Simulation summary

- SiClN(C(CH3)(NCH(CH3)2))(CH(CH3)2) adsorbed on Ni/Si-terminated NiSi(010) (axes b < a < c): optB88-vdW//rev-vdW-DF2 (remark: the same calculation in rev-vdW-DF2 missed its lab check) formation energy relative to CH4(g), NH3(g), SiH4(g), HCl(g) and H2(g) 3.20 eV
- ZnTe (space group F-43m, no. 216), Ge(Te) defect, -2 charge state, excluding phonon scattering by free carriers: HSE06 (partly with r2SCAN force constants) + T-matrix and Boltzmann transport (remark: the same calculation in r2SCAN missed its lab check on dopants that give free carriers; the defect's scattering is probably a little low; the change in the bonds probably reaches beyond the atoms calculated) defect concentration nd that lowers κL by 10% at 300 K 4.4e+19 cm^-3, defect concentration nd that lowers κL by 50% at 300 K 5.9e+20 cm^-3
- wurtzite AlN (space group P6_3mc, no. 186), Ge(Al)–Y(Al) complex, charge 0, spin 1/2, about C1 symmetry, nucleus: Al with 4 N at 1.87 to 1.90 Å, 3.17 Å from the atom with the most spin: r2SCAN on HSE06 geometries (remark: this charge is never the stable one) quadrupole coupling constant CQ(²⁷Al) -1.90 MHz, net spin within the atom's Voronoi cell 0.012 electrons
- alpha-quartz GeO2 (space group P3_121, no. 152), Al(Ge)–V(O) complex, charge 0, spin 1/2, about C1 symmetry, nucleus: Al with 4 O at 1.69 to 1.97 Å, part of the defect, 4.35 Å from the atom with the most spin: DD-PBE0 on HSE06 geometries quadrupole coupling constant CQ(²⁷Al) 17.6 MHz, net spin within the atom's Voronoi cell 0.001 electrons